Task: estimate the r2SCAN+D3(BJ) result for CH4 [I-43m] (at 1 GPa) (remark: without LO-TO splitting).
Answer: highest zone-center phonon 3167 cm⁻¹